Simulation summary

the reaction MoCl2* → MoCl* + Cl* on Mo(110) precovered with 6.2 I per nm², 1.12 nm² cell by RPBE//rev-vdW-DF2 (remark: this method puts whole depositions too far uphill) => reaction energy at infinite separation of the adsorbed species -0.37 eV
amorphous Si3N4 surface with 4.3 NH2 nm⁻² and 4.3 NH nm⁻², reaction NH2* + HexSH → C6H13S* + NH3 (HexSH = hexanethiol), 1.16 nm² supercell by ωB97M-V//r2SCAN+rVV10 (remark: not checked against measurements; its edge-sharing tetrahedra may be unusually reactive; one patch of a glass that a learned potential made; the gaseous product is hardly bound there; the slab has a lower form) => ΔE_rxn (separated reactants → adsorbed products) -0.13 eV
bare Ru(0001) surface, reaction [C6H6N]* + Ru(cymene)(chd) → [C6H6N]Ru(cymene)* + chd (Ru(cymene)(chd) = (1,3-cyclohexadiene)(p-cymene)ruthenium) at a full inhibitor layer of aniline (bound by aniline → C6H6N* + ½ H2; 1.9 per nm²), less one molecule per cell,, 1.57 nm² supercell by r2SCAN+rVV10 (remark: not checked against measurements) => ΔE_rxn (separated reactants → adsorbed products) -1.58 eV
clean (100)-oriented TiN surface, reaction [CH3O]* + Ru(dmbd)(CO)3 → [CH3O]Ru(dmbd)(CO)2* + CO (Ru(dmbd)(CO)3 = tricarbonyl(2,3-dimethylbutadiene)ruthenium) at a full inhibitor layer of trimethoxy(propyl)silane (bound by Si(nPr)(OMe)3 → SiC5H13O2* + CH3O*; 1.7 per nm²), less one molecule per cell,, 1.78 nm² supercell by r2SCAN+rVV10 (remark: not checked against measurements; a spectator ligand has slipped on or left its metal; its electronic state is in doubt) => reaction energy from the separated reactants to the separated products 0.97 eV
F-terminated α-Al2O3(0001) (15.3 F/nm²), ligand transfer F* + Si(CH3)3(NMe2) → NMe2* + SiF(CH3)3, which hands NMe2 to a top Al atom (originally bonded to 3 O and 3 F), 1.37 nm² surface cell by RPBE//r2SCAN+rVV10 (remark: not checked against measurements; a surface atom is also pulled from its site; the product has a lower form) => reaction energy from the separated reactants to the separated products 1.55 eV, E_des of the gaseous product -0.14 eV
the reaction cyclo[CH(SiCl)CHCHCHCH]* → cyclo[CH(Si)CHCHCHCH]* + Cl* on Si-terminated C54-TiSi2(111) by r2SCAN+rVV10//rev-vdW-DF2 (remark: not checked against measurements) => reaction energy at infinite separation of the adsorbed species 0.17 eV
dissociation of MoO(NH)Cl2* into MoOCl2* and NH* on Mo/N-terminated β-Mo2N(001) by rev-vdW-DF2 (remark: this method puts whole depositions too far uphill) => reaction energy at infinite separation of the adsorbed species 0.39 eV
bare W(110) surface, reaction TaCl5 → TaCl4* + Cl*, 1.13 nm² supercell by optB88-vdW//r2SCAN+rVV10 (remark: not checked against measurements) => reaction energy before product desorption, relative to the separated reactants, with the surface annealed -4.81 eV
amorphous SiO2 with 4.1 OH/nm², reaction O-H* + Hf(NMe2)4 → O-Hf(NMe2)3* + HNMe2 (Hf(NMe2)4 = tetrakis(dimethylamido)hafnium) at a full inhibitor layer of pivalic acid (bound by tBuCOOH + OH* → C5H9O2* + H2O; 2.8 per nm²), 1.45 nm² supercell by rev-vdW-DF2//r2SCAN+rVV10 (remark: not checked against measurements; one patch of a glass that a learned potential made; the slab has a lower form) => ΔE_rxn (separated reactants → adsorbed products) -0.21 eV, reaction energy from the separated reactants to the separated products -1.00 eV
surface decomposition of SiCl2I* to SiCl2* + I* on the Si termination of tetragonal-phase WSi2(112) by RPBE//rev-vdW-DF2 (remark: not checked against measurements) => reaction energy at infinite separation of the adsorbed species -0.32 eV
N(CH3)2 ligand loss, Al(N(CH3)2)F2* → AlF2* + N(CH3)2*, on the Al/Ni-terminated (110) face of NiAl by RPBE//rev-vdW-DF2 (remark: this method puts whole depositions too far uphill) => reaction energy at infinite separation of the adsorbed species 0.81 eV
reaction Mo(C6H6)* → Mo* + C6H6* on Si-terminated hexagonal MoSi2(10-11) by optB88-vdW//rev-vdW-DF2 (remark: this method puts whole depositions too far uphill) => reaction energy at infinite separation of the adsorbed species 1.67 eV
the reaction Rh(hfac)(CO)2* → Rh(CF3C(O)CC(CF3)O)(CO)2* + H* on Rh(211), hfac: hexafluoroacetylacetonate by RPBE//rev-vdW-DF2 (remark: this method puts whole depositions too far uphill) => reaction energy at infinite separation of the adsorbed species -0.29 eV
the reaction Ir(acac)3* + O* → Ir(acac)2* + CH3C(O)2CHC(CH3)O* on Ir(111), acac: acetylacetonate by rev-vdW-DF2 (remark: this method puts whole depositions too far uphill) => reaction energy at infinite separation of the adsorbed species -0.84 eV
Si(111), with one H on each top Si atom, etch step F2(g) → F (on a further H) + F (on a further Si), with the surface's Si-H parted, which frees HF (the first reaction of F2 near the Si-Si back bond of (*Si)SiF3; once the site has reacted with 2 HF), 1.15 nm² cell by r2SCAN+rVV10 (remark: not checked against measurements) => reaction energy with the separated reactants as the zero of energy -6.90 eV
the reaction Al(N(CH3)2)2(acac)* → Al(N(CH3)2)2* + acac* on Al-terminated θ-CuAl2(001), acac: acetylacetonate by rev-vdW-DF2 (remark: this method puts whole depositions too far uphill; the surface itself rearranges) => reaction energy at infinite separation of the adsorbed species -0.04 eV
reaction cyclo[CCCHCHCH]* → CHCHCHCC* on Al-terminated RuAl(100) precovered with 5.6 Cl per nm², surface cell area 1.07 nm² by optB88-vdW//rev-vdW-DF2 (remark: not checked against measurements; the layer rearranges into a higher form than its reference, and a lower one may exist; the surface itself rearranges; the search may have missed a lower arrangement of the layer) => reaction energy at infinite separation of the adsorbed species 0.90 eV
the reaction tmeda* → CH3N(CH2)CH2CH2N(CH3)CH3* + H* on Si-terminated CoSi2(111), tmeda: tetramethylethylenediamine by RPBE//rev-vdW-DF2 (remark: not checked against measurements) => reaction energy at infinite separation of the adsorbed species 0.40 eV
Cl* + H2O* → OH* + HCl* on Si-terminated NiSi2(111) by rev-vdW-DF2 (remark: not checked against measurements) => reaction energy at infinite separation of the adsorbed species 0.23 eV
amorphous SiOₓ with x = 1.5 (modelled as Si44O66), reaction Si-Si + H2O → Si-OH + H-Si of one molecule with one Si-Si bond, at one 2.41 Å bond picked for a low transition state, with the attacked Si bonded to 2 O and 2 Si, and the leaving Si to 4 Si at angles of 97°, 118° and 121° to the bond by r2SCAN on r2SCAN+rVV10 geometries (remark: the same calculation in r2SCAN+rVV10 missed its lab check on reaction energies; the glass is a bond-switching model) => energy of reaction from the separated gas molecule and glass, negative when energetically favored -0.14 eV
the reaction HCN* → CH* + N* on Si-terminated TiSi(210) (axes b < c < a) by rev-vdW-DF2 (remark: not checked against measurements) => reaction energy at infinite separation of the adsorbed species -0.57 eV
a-SiCN:H (39 at.% H, Si36N22C28H54), reaction Si-CH3 + NH3 → Si-NH2 + CH4 of one molecule with one Si-CH3 bond, one site picked for a low-lying product, d(Si–C) = 1.85 Å, attacked Si bound to 2 N + 2 C, leaving C to 3 H + 1 Si, ∠Si–C–X = 108°, 110°, 114° by rev-vdW-DF2 on r2SCAN+rVV10 geometries (remark: the same calculation in r2SCAN+rVV10 missed its lab check on reaction energies; the glass is a bond-switching model) => reaction energy ΔE (from the isolated molecule and bare glass, byproduct released as gas, negative if favorable) -0.94 eV
amorphous MoO3 with 4.1 OH per nm² (a model of molybdenum's native oxide), reaction O-H* + HfCl4 → O-HfCl3* + HCl at a full inhibitor layer of aniline (bound by aniline + OH* → C6H6N* + H2O; 2.7 per nm²), 1.46 nm² cell by HSE06-D3(BJ)//r2SCAN+rVV10 (remark: not checked against measurements; a structure isn't fully relaxed; one patch of a glass that a learned potential made) => reaction energy from the separated reactants to the separated products -0.80 eV
amorphous HfO2 with 6.7 OH/nm², reaction [C6H6N]* + MoCl5 → Cl* + [C6H6N]MoCl4 at a full inhibitor layer of aniline (bound by aniline + OH* → C6H6N* + H2O; 4.2 per nm²), 1.19 nm² supercell by HSE06-D3(BJ)//r2SCAN+rVV10 (remark: not checked against measurements; one patch of a glass that a learned potential made) => ΔE_rxn (separated reactants → adsorbed products) -2.03 eV
CH2NCH* → CH2NC* + H* on the Ni/Si-terminated NiSi(010) surface (lattice parameters b < a < c) by RPBE//rev-vdW-DF2 (remark: not checked against measurements) => reaction energy at infinite separation of the adsorbed species 0.34 eV
fluorosilicate glass (SiOF) with 7% F (modelled as Si36F8O68), reaction Si-F + NH3 → Si-NH2 + HF of one molecule with one Si-F bond, at one 1.58 Å bond picked as typical, with the attacked Si bonded to F at 1.58, O at 1.60, O at 1.61 and O at 1.61 Å, and the leaving F to 1 Si by r2SCAN on r2SCAN+rVV10 geometries (remark: the same calculation in r2SCAN+rVV10 missed its lab check on reaction energies; the glass is a bond-switching model) => reaction energy ΔE (from the isolated molecule and bare glass, byproduct released as gas, negative if favorable) 0.88 eV
otherwise H-covered Si(111), reaction Cl* + H* → HCl(g) (recombinative desorption) at two neighbouring top atoms (Ge-Cl and Ge-H), 1.15 nm² cell by rev-vdW-DF2//r2SCAN+rVV10 (remark: not checked against measurements; a state with two lone dangling bonds may have a lower, spin-polarized form) => reaction energy with products at infinite separation 2.40 eV, reaction energy to the adsorbed products, before desorption 1.88 eV, product desorption energy 0.52 eV
amorphous TiO2 with 4.1 OH/nm², reaction Mo(MeCp)(CO)2(NO) → Mo(CO)2(NO)* + MeCp* (Mo(MeCp)(CO)2(NO) = dicarbonyl(methylcyclopentadienyl)(nitrosyl)molybdenum), 1.46 nm² supercell by optB88-vdW//r2SCAN+rVV10 (remark: not checked against measurements; one patch of a glass that a learned potential made) => reaction energy before product desorption, relative to the separated reactants, with the surface annealed -0.38 eV
the reaction Al(CH3CH(CH2)CH3)Br* → AlBr* + CH3CH(CH2)CH3* on Al-terminated γ-TiAl(110) by rev-vdW-DF2 (remark: this method puts whole depositions too far uphill) => reaction energy at infinite separation of the adsorbed species 0.38 eV
reaction Co(acac)3* + H* → Co(acac)2* + Hacac* on Co/Si-terminated CoSi(100), Hacac: acetylacetone (enol), acac: acetylacetonate by optB88-vdW//rev-vdW-DF2 (remark: this method puts whole depositions too far uphill) => reaction energy at infinite separation of the adsorbed species -1.31 eV
reaction Ta(CH3NCH2)* → Ta* + CH3NCH2* on N-terminated ε-TaN(10-11) by optB88-vdW//rev-vdW-DF2 (remark: this method puts whole depositions too far uphill) => reaction energy at infinite separation of the adsorbed species 0.29 eV
reaction Rh(C2H4)2(Cp)* → Rh(cyclo[CCHCHCHCH])(C2H4)2* + H* on Si-terminated MnP-type RhSi(011) (axes b < a < c) by RPBE//rev-vdW-DF2 (remark: this method puts whole depositions too far uphill) => reaction energy at infinite separation of the adsorbed species -0.25 eV